First-principles data

* W4UC4 (P4/m, #83): r²SCAN computed band gap with spin-orbit coupling 0.00 eV
* Co3Ac4NaO12 (Im-3, #204): r2SCAN+U computed band gap with spin-orbit coupling 0.00 eV